DFT results

Compound; Space group; Functional; Remark; Enthalpy of mixing ΔH_mix from the P4/nmm end members AgPbTeF and LiPbTeF [meV atom⁻¹]
Li₃AgPb₄Te₄F₄; #121; PBEsol; -; -4.846
LiAgPb₂Te₂F₂; #115; HSE12; doubtful: it includes the strain energy of another functional's geometry; -5.193